At the B2GP-PLYP-D3(BJ)//ωB97X-D3(BJ) level, gaseous Cu(CO)⁻ (singlet, in loosely held pieces, anion of: carbonylcopper) (remark: a ground state's spin is unsure) shows a ΔE_elec(triplet − singlet) of 0.44 eV. According to ωB97M-V//ωB97X-D3(BJ), gaseous RuBr4 (name: ruthenium tetrabromide) has a ΔE_elec(triplet − singlet) of 0.32 eV and an electronic energy of the quintet relative to the singlet of 0.33 eV. At the ωB97M-V//ωB97X-D3(BJ) level, gaseous MoO(NMe2)2 (name: bis(dimethylamido)oxomolybdenum) shows a ΔE_elec(triplet − singlet) of 0.24 eV. At the B2GP-PLYP-D3(BJ)//ωB97X-D3(BJ) level, gaseous PtBr3⁻ (singlet, anion of: platinum tribromide) shows a ΔE_elec(triplet − singlet) of 0.46 eV. At the ωB97M-V//ωB97X-D3(BJ) level, gaseous RuEt(CO)⁺ (singlet, rearranged, cation of: carbonyl(ethyl)ruthenium) (remark: a ground state's spin is unsure) shows a ΔE_elec(triplet − singlet) of 0.10 eV. According to r²SCAN-D4//ωB97X-D3(BJ), gaseous Mo(NH2)4 (name: tetraamidomolybdenum) has a ΔE_elec(triplet − singlet) of 0.14 eV. According to ωB97M-V//ωB97X-D3(BJ), gaseous Ru(OAc)3⁻ (singlet, anion of: tris(acetato)ruthenium) has a ΔE_elec(triplet − singlet) of 0.46 eV. At the B2GP-PLYP-D3(BJ)//ωB97X-D3(BJ) level, gaseous HfCp(NH2) (name: amido(cyclopentadienyl)hafnium) shows a ΔE_elec(triplet − singlet) of 0.19 eV. According to r²SCAN-D4//ωB97X-D3(BJ), gaseous HfCpH2⁻ (singlet, anion of: (cyclopentadienyl)dihydridohafnium) (remark: a ground state's spin is unsure) has a ΔE_elec(triplet − singlet) of -0.13 eV. According to PBE0-D3(BJ)//ωB97X-D3(BJ), gaseous LaI2⁻ (singlet, anion of: lanthanum diiodide) has a ΔE_elec(triplet − singlet) of 0.10 eV. At the B2GP-PLYP-D3(BJ)//ωB97X-D3(BJ) level, gaseous HfCpCl (name: chloro(cyclopentadienyl)hafnium) (remark: a ground state's spin is unsure) shows a ΔE_elec(triplet − singlet) of 0.11 eV. According to r²SCAN-D4//ωB97X-D3(BJ), gaseous MoO2(OH)⁻ (singlet, anion of: hydroxodioxomolybdenum) has a ΔE_elec(triplet − singlet) of 0.14 eV. At the ωB97M-V//ωB97X-D3(BJ) level, gaseous BMe(AsH3) (name: (arsine)(methyl)boron) (remark: a ground state's spin is unsure) shows a ΔE_elec(triplet − singlet) of 0.50 eV. According to r²SCAN-D4//ωB97X-D3(BJ), gaseous HfMe⁺ (singlet, cation of: methylhafnium) has a ΔE_elec(triplet − singlet) of 0.13 eV. At the PBE0-D3(BJ)//ωB97X-D3(BJ) level, gaseous ZrCl2(OH)⁻ (singlet, anion of: dichloro(hydroxo)zirconium) shows a ΔE_elec(triplet − singlet) of 0.12 eV. According to PBE0-D3(BJ)//ωB97X-D3(BJ), gaseous OsOF4 (name: tetrafluorooxoosmium) has a ΔE_elec(triplet − singlet) of 0.40 eV.